DFT results

* rhombohedral S8Sn3W in R-3m, #166: PET-OMAD-S (machine-learned potential) atomic volume 23.1 Å³/atom
* rhombohedral C9Ge2Sn3 in R3m, #160: LAK density of states N(E) averaged over approximately EF ± 0.4 eV 0.109 states/eV per atom
* Y2GaAlN4 in Imma, Imma order with 62% unlike pairs: DFT (PBEsol) energy per atom referenced to the P2/m atomic arrangement 71.49 meV per atom
* monoclinic NbPtSe2Te2 in P2/m, #10: rev-vdW-DF2 crystal density 7.698 g/cm3, average nearest-neighbor distance 2.641 angstrom, lattice parameter a 6.087 angstrom, b-axis length 3.714 angstrom, cell parameter along the c axis 6.704 angstrom, angle β between the conventional lattice vectors a and c 93.74 degrees